(CH₃)₂NNH₂* dissociation to N(CH₃)₂* + NH₂* on Mo(110) with 2.3 acac/nm² preadsorbed, 1.75 nm² cell, acac: acetylacetonate by rev-vdW-DF2 (remark: this method missed its lab check on clean surfaces' barriers; the layer has a lower arrangement that the search missed; any barrier to entering the layer is left out) -> Ea,app (from the gas-phase reactant) -0.75 eV
the reaction Cu(Me-amd)* → Cu(CH3NC(CH3)NCH2)* + H* on Al-terminated θ-CuAl2(001) precovered with 21.9 Cu per nm², 1.46 nm² cell, Me-amd: N,N'-dimethylacetamidinate by rev-vdW-DF2 (remark: this method missed its lab check on clean surfaces' barriers; the layer has a lower arrangement that the search missed; the surface itself rearranges; counts from the reactant's rearranged layer; the top may be too high, as its layer is in a higher form than the reactant's; the layer is metastable) -> Ea,app (from the gas-phase reactant) -3.11 eV
the reaction Pt(CH3)2(cod)* → Pt(CH3)(cod)* + CH3* on Pt(111), cod: 1,5-cyclooctadiene by RPBE//rev-vdW-DF2 (remark: it probably has a faster way to split) -> Ea,app (from the gas-phase reactant) 1.03 eV
HCOOH* dissociation to CHOH* and O* on the Rh(111) surface with 1.9 preadsorbed EtCp ligands per nm², lateral cell area: 1.57 nm² by RPBE//rev-vdW-DF2 (remark: any barrier to entering the layer is left out) -> Ea,app (from the gas-phase reactant) 1.00 eV
HCHO* dissociation to CH₂* and O* on the Ir(111) surface at a Cp precoverage of 1.9 nm⁻², lateral cell area: 1.61 nm² by RPBE//rev-vdW-DF2 (remark: the layer has a lower arrangement that the search missed; any barrier to entering the layer is left out) -> Ea,app (from the gas-phase reactant) 0.87 eV
the reaction Si3H8* → SiH3SiH2SiH2* + H* on Si-terminated tetragonal MoSi2(112) precovered with 9.7 CO per nm², 1.24 nm² cell by r²SCAN+rVV10//rev-vdW-DF2 (remark: the same calculation in rev-vdW-DF2 missed its lab check on clean surfaces' barriers; the layer has a lower arrangement that the search missed; the surface itself rearranges; counts from the reactant's rearranged layer; the top may be too high, as its layer is in a higher form than the reactant's; may include a further rebuilding of the surface; any barrier to entering the layer is left out; the top lies below the separated reactants or products) -> Ea,app (from the gas-phase reactant) -0.03 eV
the reaction SiH4* → SiH3* + H* on Si-terminated NiSi2(111) precovered with 5.2 CH2CHCH2 per nm², 1.15 nm² cell by optB88-vdW//rev-vdW-DF2 (remark: the same calculation in rev-vdW-DF2 missed its lab check on clean surfaces' barriers; the layer has a lower arrangement that the search missed; the surface itself rearranges; the search may have missed a lower arrangement of the layer) -> Ea,app (from the gas-phase reactant) 1.18 eV
reaction TiCpCl3* → Ti(cyclo[CCHCHCHCH])Cl3* + H* on Al-terminated γ-TiAl(110) precovered with 6.6 H per nm², lateral cell area: 1.37 nm² by r²SCAN+rVV10//rev-vdW-DF2 (remark: the same calculation in rev-vdW-DF2 missed its lab check on clean surfaces' barriers; the layer has a lower arrangement that the search missed; the energy of spin polarization is rev-vdW-DF2's; counts from the reactant's rearranged layer; the top may be too high, as its layer is in a higher form than the reactant's; the slab's lower magnetic state isn't used) -> Ea,app (from the gas-phase reactant) -0.51 eV